{"compound": "sodium bismuth titanate", "space_group": "#12", "system": "oxygen-site nitrogen (N_O) (3-fold site), substituted fraction x = 1/18", "method": "PBE", "a [Å]": 10.85, "unit cell dimension b [Å]": 5.465, "c [Å]": 5.681, "⟨dNN⟩ (dopant site, 2-fold coordination) [Å]": 2.001, "volume change per atom [%]": -0.856}
{"compound": "anti-CdI2-type silver subfluoride", "system": "silver-site cadmium (Cd_Ag), substituted fraction x = 1/18", "method": "r²SCAN", "a [Å]": 3.008, "c [Å]": 5.735, "⟨dNN⟩ (dopant site, 3-fold coordination) [Å]": 2.306, "volume change per atom [%]": 1.097}
{"compound": "gallium phosphide", "space_group": "#156", "system": "ε_biaxial = +0.75%, strain plane (0001)", "method": "PBE", "a [Å]": 3.909, "c [Å]": 6.374}
{"compound": "tetragonal BaNi2As2", "space_group": "I4/mmm", "measured": "a = 4.136, c = 11.66 Å (ThCr2Si2 type, single crystal, 200 K, single-crystal neutron diffraction)", "method": "PBEsol", "a [Å]": 4.067, "c [Å]": 11.67}
{"compound": "PdPt4", "space_group": "#12", "system": "platinum-site nickel (Ni_Pt) (next to 2 Pd and 10 Pt), biaxial ε∥ = +0.5% in (001) ({311} in cubic indices), 3.57% Ni", "method": "PBEsol", "a [Å]": 9.216, "unit cell dimension b [Å]": 2.777, "c [Å]": 6.736, "⟨dNN⟩ (dopant site, 12-fold coordination) [Å]": 2.726, "volume change per atom [%]": -0.531}
{"compound": "In3GaTeSe3", "space_group": "P3m1", "method": "PBE+D3(BJ)", "a [Å]": 4.045, "c [Å]": 16.73}
{"compound": "CdO", "system": "(110) film, about 8 Å thick", "method": "PBEsol", "a [Å]": 3.328, "unit cell dimension b [Å]": 4.707, "mean nearest-neighbour distance [Å]": 2.275}
{"compound": "AlLaCaO4", "space_group": "#107", "system": "aluminum-site germanium (Ge_Al), substituted fraction x = 1/5", "method": "r²SCAN", "a [Å]": 3.708, "c [Å]": 12.37, "⟨dNN⟩ (dopant site, 5-fold coordination) [Å]": 1.863, "volume change per atom [%]": 0.574}
{"compound": "TaAsCl", "space_group": "#187", "system": "chlorine-site tellurium (Te_Cl), substituted fraction x = 1/8", "method": "PBE+D3(BJ)", "a [Å]": 3.145, "c [Å]": 13.76, "⟨dNN⟩ (dopant site, 3-fold coordination) [Å]": 2.773, "volume change per atom [%]": 1.537}
{"compound": "Al2Ga5Sb7", "space_group": "#44", "method": "PBEsol", "a [Å]": 4.338, "unit cell dimension b [Å]": 30.32, "c [Å]": 6.115}
{"compound": "NaCuAs", "space_group": "P63/mmc", "method": "r²SCAN", "a [Å]": 3.984, "c [Å]": 8.896}
{"compound": "GaInCu2S4", "space_group": "#82", "method": "PBE", "a [Å]": 5.486, "c [Å]": 10.97}
{"compound": "wurtzite zinc sulfide", "space_group": "#186", "system": "sulfur-site bromine (Br_S), biaxial ε∥ = -0.5% on (0001), 25% Br", "method": "PBE", "a [Å]": 3.827, "c [Å]": 6.971, "⟨dNN⟩ (dopant site, 4-fold coordination) [Å]": 2.779, "volume change per atom [%]": 10.20}
{"compound": "Sc2H3F3", "space_group": "#155", "system": "fluorine-site chlorine (Cl_F), substituted fraction x = 1/12", "method": "PBE", "a [Å]": 5.536, "c [Å]": 13.93, "⟨dNN⟩ (dopant site, 2-fold coordination) [Å]": 2.486, "volume change per atom [%]": -1.665}
{"compound": "SiGe", "space_group": "#8", "method": "PBE", "a [Å]": 17.26, "unit cell dimension b [Å]": 3.975, "c [Å]": 7.939, "conventional unit-cell parameter β [degrees]": 103.3}
{"compound": "InBP2", "space_group": "#160", "method": "PBE", "a [Å]": 3.682, "c [Å]": 18.91, "ρ [g/cc]": 4.210, "mean nearest-neighbour distance [Å]": 2.136, "shortest interatomic contact [Å]": 1.943}
{"compound": "NbWSe3Te", "space_group": "P3m1", "system": "Sb substituting for Se (site 2 of 3), 1 in 12", "method": "PBE+D3(BJ)", "a [Å]": 3.353, "c [Å]": 13.32, "⟨dNN⟩ (dopant site, 3-fold coordination) [Å]": 2.850, "volume change per atom [%]": 0.131}
{"compound": "Bi2Sb2SeTe5", "space_group": "#1", "method": "LDA", "a [Å]": 4.242, "unit cell dimension b [Å]": 7.357, "c [Å]": 10.15, "ρ [g/cc]": 7.442, "mean nearest-neighbour distance [Å]": 2.954, "average nearest-neighbor distance around Se (CN = 3) [Å]": 2.827}
{"compound": "Ge2SSe", "space_group": "P21/m", "system": "Sb substituting for Ge (next to 2 S and 1 Se), 1 in 16", "method": "rVV10", "a [Å]": 4.526, "unit cell dimension b [Å]": 3.808, "c [Å]": 11.04, "⟨dNN⟩ (dopant site, 3-fold coordination) [Å]": 2.647, "volume change per atom [%]": 0.675}
{"compound": "AsF5", "space_group": "I4/m", "method": "PBE+D3(BJ)", "a [Å]": 6.534, "c [Å]": 3.856, "ρ [g/cc]": 3.428, "mean nearest-neighbour distance [Å]": 1.762, "average nearest-neighbor distance around As (CN = 6) [Å]": 1.795}
{"compound": "ScInN2", "space_group": "#123", "method": "PBEsol", "a [Å]": 3.220, "c [Å]": 4.607}
{"compound": "Ga2InP3", "space_group": "#8", "method": "PBEsol", "a [Å]": 14.61, "unit cell dimension b [Å]": 3.931, "c [Å]": 9.447, "conventional unit-cell parameter β [degrees]": 105.8}
{"compound": "1T-palladium ditelluride", "system": "ε_biaxial = +0.8%, strain plane (0001)", "measured": "unstrained PdTe2 (merenskyite, P-3m1): a = 4.037, c = 5.132 Å", "method": "PBEsol", "a [Å]": 4.072, "c [Å]": 5.006}
{"compound": "Tl3VSe4", "space_group": "I-43m", "method": "PBEsol", "a [Å]": 7.648}